## 6R-CaGe2 in R-3m, r2SCAN structure
r2SCAN + spin-orbit coupling + Boltzmann transport with a constant relaxation time results
remark: the same calculation in r2SCAN missed its lab check on Hall coefficients for a constant mean free path; the mean Hall coefficient's sign depends on the scattering that is assumed
initial slope dρ_H/dB of the ordinary Hall resistivity for B ∥ a at 295 K (negative if electron-like): 60.7 ×10⁻¹⁰ m³/C
low-field ordinary RH (295 K, H ∥ c): 16.4 ×10⁻¹⁰ m³/C
direction-averaged ordinary low-field Hall coefficient RH at 295 K (negative for electrons): 45.9 ×10⁻¹⁰ m³/C